Li2TaNbO6 (R-3), +2% biaxial strain in the (0001) plane
functional: DFT-PBEsol
theoretical band gap: 2.8 eV

Ga4Al3As7 (Cm, no. 8)
functional: HSE06@PBE
theoretical smallest direct gap: 1.991 eV